{"formula": "V3Nb13", "sg": "#38", "xc": "DFT (r2SCAN)", "4d-projected electron count per Nb site in the occupied bands": 4.3, "niobium 4d band centre (filled states only, Fermi level at zero) [eV]": -1.74, "3d-projected electron count per V site in the occupied bands": 3.8, "vanadium 3d band centre (filled states only, Fermi level at zero) [eV]": -1.37}